[r2SCAN+rVV10] tetragonal TiP2S8 (P-4n2, tetragonal): in-plane (ab) electron effective mass = 12 m_e, me* along c = 1.2 m_e
[r2SCAN] MgZrO3 (R3c): in-plane (ab) electron effective mass = 2.0 m_e, me* along c = 2.3 m_e
[r2SCAN+rVV10] K4CdBr6 (R-3c): in-plane (ab) electron effective mass = 0.47 m_e, me* along c = 0.45 m_e
[r2SCAN] rhombohedral Sr2Re6S11 (R-3c, rhombohedral): in-plane (ab) electron effective mass = 5.3 m_e, me* along c = 4.1 m_e
[r2SCAN] monoclinic TlY(SeO4)2 (C2/m, monoclinic): b-axis electron effective mass = 0.60 m_e, electron effective mass me* at 13° to [10−1] = 0.91 m_e, electron effective mass me* at 17° to [101] = 1.7 m_e
[r2SCAN+U] monoclinic Co3Cr(PO4)4 (Pm, monoclinic): effective electron mass along a* = 9.8 m_e
[r2SCAN+U] monoclinic vanadyl selenite (P2_1/c, monoclinic): electron effective mass along a = 1.4 m_e, conduction-band effective mass normal to the (001) plane = 4.1 m_e, b-axis electron effective mass = 6.0 m_e
[r2SCAN] rhombohedral lanthanum indium oxide (R-3c, rhombohedral): in-plane (ab) electron effective mass = 0.60 m_e, me* along c = 0.41 m_e
[r2SCAN] Ag3SbS4 (I-42m): in-plane (ab) electron effective mass = 0.14 m_e, me* along c = 0.14 m_e
[r2SCAN+rVV10] orthorhombic Cs3Ca2H7 (Cmmm, orthorhombic): me* along c = 0.47 m_e, electron effective mass along a = 0.49 m_e, b-axis electron effective mass = 2.1 m_e
[r2SCAN] rhombohedral La3BiO6 (R-3, rhombohedral): in-plane (ab) electron effective mass = 6.2 m_e, me* along c = 1.7 m_e
[r2SCAN+U] trigonal Ra3CoTa2O9 (P-3m1, trigonal): in-plane (ab) electron effective mass = 1.6 m_e, me* along c = 2.1 m_e